(10-10) surface of GaN, capped with one OH per top-layer Ga and one H per top-layer N, after uptake of 6.1 HF per nm², 0.99 nm² supercell
functional: RPBE//r2SCAN+rVV10
remark: a rebuilt layer, which a real surface needn't reach
ΔE_vac vs. the unmodified surface (referenced to the potential deep in the slab): -0.55 eV

HCl-treated amorphous HfO2 (bare before treatment, 7.5 HCl/nm² adsorbed), 1.20 nm² supercell
functional: RPBE//r2SCAN+rVV10
remark: a rebuilt layer, which a real surface needn't reach; one patch of a glass that a learned potential made
ΔE_vac vs. the unmodified surface (referenced to the potential deep in the slab): 1.27 eV

SrTiO3(001) (tetragonal, SrO-terminated), starting from the bare surface, with 7.4 O per square nanometre exchanged for 2 F apiece, 1.21 nm² supercell
functional: HSE06//r2SCAN+rVV10
remark: a rebuilt layer, which a real surface needn't reach
ΔE_vac vs. the unmodified surface (referenced to the potential deep in the slab): 2.92 eV

m-ZrO2(001) with 7.5 bridging OH nm⁻², after F substitution of 0.9 OH nm⁻², 1.07 nm² supercell
functional: HSE06//r2SCAN+rVV10
ΔE_vac vs. the unmodified surface (referenced to the potential deep in the slab): 0.14 eV

initially clean rutile GeO2(110) with 8.4 adsorbed HF molecules per nm², 1.07 nm² supercell
functional: RPBE//r2SCAN+rVV10
remark: sensitive to the slab's thickness
ΔE_vac vs. the unmodified surface (referenced to the potential deep in the slab): 0.05 eV

4H-SiC(000-1):H (one H per top C atom) following adsorption of 4.1 H per square nanometre, 0.98 nm² supercell
functional: r2SCAN+rVV10
remark: a rebuilt layer, which a real surface needn't reach; on the hexagonally stacked one of this polytype's two terraces; this method missed its lab check on level shifts
ΔE_vac vs. the unmodified surface (referenced to the potential deep in the slab): 0.46 eV

a rearranged form of α-cristobalite SiO2(101) with NH2, after replacing 0.6 NH2 per nm² by F, 1.63 nm² cell
functional: rev-vdW-DF2//r2SCAN+rVV10
remark: the surface is metastable, as it has a lower form
ΔE_vac vs. the unmodified surface (referenced to the potential deep in the slab): 0.25 eV

Br-substituted, initially bare wurtzite ZnO(10-10) (3.0 O nm⁻² removed, 2 Br added per O removed), 1.34 nm² supercell
functional: rev-vdW-DF2//r2SCAN+rVV10
remark: a rebuilt layer, which a real surface needn't reach
ΔE_vac vs. the unmodified surface (referenced to the potential deep in the slab): 0.29 eV

initially clean rutile TiO2(110) with 3.5 adsorbed HBr molecules per nm², 1.15 nm² supercell
functional: RPBE//r2SCAN+rVV10
remark: a rebuilt layer, which a real surface needn't reach; sensitive to the slab's thickness
ΔE_vac vs. the unmodified surface (referenced to the potential deep in the slab): 0.57 eV

N-covered Si(100) at 13.5 N atoms/nm², starting from the clean p(2×2) buckled-dimer surface, 1.18 nm² supercell
functional: HSE06//r2SCAN+rVV10
remark: a rebuilt layer, which a real surface needn't reach; r2SCAN+rVV10 missed its lab check on level shifts
ΔE_vac vs. the unmodified surface (referenced to the potential deep in the slab): -0.37 eV

restructured a-Si3N4 with NH2 and NH groups after adsorption of 5.2 HF molecules per nm², 1.16 nm² supercell
functional: rev-vdW-DF2//r2SCAN+rVV10
remark: a rebuilt layer, which a real surface needn't reach; one patch of a glass that a learned potential made; the starting surface has a lower form
ΔE_vac vs. the unmodified surface (referenced to the potential deep in the slab): 0.39 eV

fluorinated α-Al2O3(0001), with 15.3 bridging F per nm², after adsorbing 5.8 HF per nm², 1.37 nm² cell
functional: r2SCAN+rVV10
remark: a rebuilt layer, which a real surface needn't reach
ΔE_vac vs. the unmodified surface (referenced to the potential deep in the slab): -0.92 eV

initially clean InP(110) after adsorption of 12.2 Br atoms per nm², 1.47 nm² supercell
functional: RPBE//r2SCAN+rVV10
remark: a rebuilt layer, which a real surface needn't reach; r2SCAN+rVV10 missed its lab check on level shifts
ΔE_vac vs. the unmodified surface (referenced to the potential deep in the slab): 1.00 eV

diamond(111), with one H on each top C atom, after adsorbing 2.3 H per nm², 0.88 nm² supercell
functional: RPBE//r2SCAN+rVV10
remark: a rebuilt layer, which a real surface needn't reach; r2SCAN+rVV10 missed its lab check on level shifts
ΔE_vac vs. the unmodified surface (referenced to the potential deep in the slab): -0.09 eV

Ge(100)-(2×1), with one OH and one H on each dimer, and every OH on the same side of the row, after replacing 0.8 OH per nm² by Cl, 1.28 nm² cell
functional: r2SCAN+rVV10
remark: this method missed its lab check on level shifts
ΔE_vac vs. the unmodified surface (referenced to the potential deep in the slab): 0.29 eV

initially bare (110) surface of rutile SnO2 after exchanging 4.7 oxygen atoms per square nanometer for 2 bromine atoms apiece, 1.29 nm² supercell
functional: r2SCAN+rVV10
remark: sensitive to the slab's thickness
ΔE_vac vs. the unmodified surface (referenced to the potential deep in the slab): -0.69 eV

initially bare hexagonal La2O3(0001), after replacing 3.3 O per nm² by 2 Cl each, 1.20 nm² cell
functional: rev-vdW-DF2//r2SCAN+rVV10
remark: a rebuilt layer, which a real surface needn't reach
ΔE_vac vs. the unmodified surface (referenced to the potential deep in the slab): 1.54 eV

AlN(0001), with OH on three in four of the top Al atoms and H2O on the rest, after adsorbing 6.0 HCl per nm², 1.00 nm² cell
functional: r2SCAN+rVV10
remark: a rebuilt layer, which a real surface needn't reach; the polar slab has an unscreened field; the starting surface has a lower form
ΔE_vac vs. the unmodified surface (referenced to the potential deep in the slab): 1.27 eV

initially bare GaAs(110), after adsorbing 13.3 O per nm², 1.35 nm² cell
functional: RPBE//r2SCAN+rVV10
remark: a rebuilt layer, which a real surface needn't reach; r2SCAN+rVV10 missed its lab check on level shifts
ΔE_vac vs. the unmodified surface (referenced to the potential deep in the slab): 0.37 eV

H-adsorbed monolayer MoS2 at a coverage of 2.9 H nm⁻², 1.40 nm² supercell
functional: rev-vdW-DF2//r2SCAN+rVV10
remark: a rebuilt layer, which a real surface needn't reach
ΔE_vac vs. the unmodified surface (referenced to the potential deep in the slab): -0.41 eV

initially clean In0.5Ga0.5As(110) after adsorption of 11.0 Cl atoms per nm², 1.46 nm² supercell
functional: rev-vdW-DF2//r2SCAN+rVV10
remark: a rebuilt layer, which a real surface needn't reach; r2SCAN+rVV10 missed its lab check on level shifts; the alloy is an ordered stand-in
ΔE_vac vs. the unmodified surface (referenced to the potential deep in the slab): 1.79 eV

initially clean m-WO3(001) with an adsorbed HCl density of 3.7 × 10¹⁴ cm⁻², 1.08 nm² supercell
functional: r2SCAN+rVV10
ΔE_vac vs. the unmodified surface (referenced to the potential deep in the slab): 0.48 eV